First-principles data

At the r2SCAN+rVV10 level, a Mo atom (bonded to 6 F, and to O of the surface) of intact adsorbed MoF6 on amorphous HfO2 with 6.7 OH per nm² (coverage 0.84 per nm²) (remark: one small patch, and a learned potential made the glass; partly dissociated, with a bond stretched by over 18%; a bond of the surface opens) shows a length of the shortest molybdenum–fluorine bond of 1.85 Å, a max. Mo-F bond distance of 2.24 Å, a distance from adsorbate Mo to the bonded surface O atom of 1.73 Å and a vertical offset Δz from the highest non-H atom of the pre-adsorption surface of 0.2 Å.

According to transition-state theory on rev-vdW-DF2//r2SCAN+rVV10, the reaction MoO2Cl2 → MoO2Cl* + Cl* on amorphous TiO₂ with 4.1 OH per 100 Å² of surface (1.46 nm² cell, gas at 10 Pa) (remark: this method missed its lab check on sticking probabilities; one patch of a glass that a learned potential made; with estimated vibrations) has a log10 of the forward rate constant from the adsorbed state (s⁻¹) at 250 °C of 10.1.